Calculated properties

hexagonal Ni3RuSiGe in P-6m2, hexagonal by r2SCAN meta-GGA => reflectance at 589 nm 53.45 %, refractive index at 589 nm 2.466, extinction coefficient at 589 nm 3.029, refractive index at 193 nm 2.366, extinction coefficient at 193 nm 2.256
BaLa2CdS5 in I4/mcm by PET-OMat-S (machine-learned potential) (remark: without LO-TO splitting) => top optical phonon 359 cm-1